First-principles data

| Formula | Symmetry | Theory | Average volume per atom [A^3/atom] |
|---|---|---|---|
| BaIrNiCu | R3m | HSE06 hybrid DFT | 20.9 |
| LaCu2In3 | P6/mmm | optB86b-vdW | 21.4 |